HSE03 predicts that a neutral S vacancy (site 4 of 5) in Ti2Mo2S5Te3 [P3m1] (36-atom cell) has a DOS near EF (about ±0.4 eV) of 0.321 states/eV per atom.
DFT-HSE06 predicts that a neutral native Na interstitial (Na_i) in ordered Rb1.5Na0.5BeF4 [P-3m1] (28-atom cell, from the pure elements) (remark: doubtful: it includes the strain energy of another functional's geometry) has a defect formation energy of 3.08 eV.